Calculated properties

| Compound | Space group | Method | Result |
|---|---|---|---|
| ZnGa2PbN4 | Pmm2 | r2SCAN meta-GGA | calculated density 7.504 g/cc; nearest-neighbor distance averaged over all atoms 1.984 Å; a-axis length 3.321 Å; b-axis lattice constant 6.632 Å; c-axis length 4.702 Å; mean distance between the lead site and the 4 closest atoms 2.174 Å |
| MoNi2Ga | P4/mmm | r2SCAN meta-GGA | calculated density 9.502 g/cc; nearest-neighbor distance averaged over all atoms 2.522 Å; a-axis length 2.673 Å; c-axis length 6.923 Å; mean distance between the gallium site and the 12 closest atoms 2.544 Å |
| K3Na2AgTe3 | Amm2 | r2SCAN meta-GGA | calculated density 3.765 g/cc; nearest-neighbor distance averaged over all atoms 3.182 Å; a-axis length 5.103 Å; b-axis lattice constant 14.37 Å; c-axis length 7.865 Å; mean Na–neighbor distance (12 nearest neighbors) 3.596 Å |
| CuHg2GaTe4 | I-4 | r2SCAN meta-GGA | calculated density 6.972 g/cc; nearest-neighbor distance averaged over all atoms 2.650 Å; a-axis length 6.326 Å; c-axis length 12.44 Å; mean distance between the tellurium site and the 4 closest atoms 2.729 Å |
| In2GaGe3 | Pm | GGA-PBEsol | calculated density 6.903 g/cc; nearest-neighbor distance averaged over all atoms 2.839 Å; mean Ga–neighbor distance (13 nearest neighbors) 3.154 Å; mean Ge–neighbor distance (13 nearest neighbors) 3.160 Å |
| Ge4I3Br5 | Cm | r²SCAN+rVV10 | calculated density 4.606 g/cc; nearest-neighbor distance averaged over all atoms 2.746 Å; a-axis length 14.10 Å; b-axis lattice constant 8.274 Å; c-axis length 6.624 Å; interaxial angle β in the conventional cell 92.32 ° |
| CaZnSSe | Pmm2 | r2SCAN meta-GGA | calculated density 3.383 g/cc; nearest-neighbor distance averaged over all atoms 2.495 Å; a-axis length 4.100 Å; b-axis lattice constant 4.209 Å; c-axis length 6.159 Å; mean distance between the calcium site and the 4 closest atoms 2.744 Å |
| CdC2N2Se2 | C2/c | r2SCAN meta-GGA | calculated density 3.651 g/cc; nearest-neighbor distance averaged over all atoms 1.514 Å; a-axis length 13.95 Å; b-axis lattice constant 5.638 Å; c-axis length 7.501 Å; interaxial angle β in the conventional cell 96.28 ° |
| LiCuSi4P6 | Cm | r2SCAN meta-GGA | calculated density 2.786 g/cc; nearest-neighbor distance averaged over all atoms 2.241 Å; a-axis length 6.512 Å; b-axis lattice constant 11.14 Å; c-axis length 6.510 Å; interaxial angle β in the conventional cell 111.4 ° |
| BaSr3Si8 | R32 | r2SCAN meta-GGA | calculated density 3.623 g/cc; nearest-neighbor distance averaged over all atoms 2.691 Å; a-axis length 9.344 Å; c-axis length 11.36 Å; mean Ba–neighbor distance (8 nearest neighbors) 3.352 Å; mean Sr–neighbor distance (8 nearest neighbors) 3.308 Å |
| Sc3AlO6 | P-3m1 | HSE06 hybrid DFT | calculated density 3.676 g/cc; nearest-neighbor distance averaged over all atoms 2.037 Å; a-axis length 3.325 Å; c-axis length 12.17 Å; mean distance between the aluminum site and the 6 closest atoms 2.103 Å |
| Mg2Ru3In | Cmmm | GGA-PBEsol | calculated density 8.453 g/cc; nearest-neighbor distance averaged over all atoms 2.664 Å; a-axis length 4.358 Å; b-axis lattice constant 13.05 Å; c-axis length 3.222 Å; mean distance between the ruthenium site and the 8 closest atoms 2.711 Å |